Computed values

r2SCAN+rVV10 run on hydroxylated monoclinic ZrO2(-111) surface (4.5 bridging OH/nm²), I atom (bonded to Hf; one of 2 alike) of intact adsorbed HfI4, adsorption density 0.75 nm⁻² (remark: a bond of the surface opens) finished: bond length I-Hf = 2.79 Å, height above the adsorbate-free surface's top heavy atom = 4.0 Å